Simulation summary

Crystal; Case; Method; Remark; Minimum bond distance r_min(Sc–C) [angstrom]; Longest Sc–C bond length [angstrom]; Sc–O(surf) bond length [angstrom]; Perpendicular height above the outermost heavy atom of the adsorbate-free substrate [angstrom]
α-cristobalite SiO2(101) with 4.9 Q³ silanols/nm²; Sc atom (bonded to 11 C, and to O of the surface) of intact adsorbed Sc(MeCp)3, areal coverage of 0.61 per square nanometer; r²SCAN+rVV10; partly dissociated, with a bond stretched by over 18%; 2.44; 2.55; 2.34; 2.2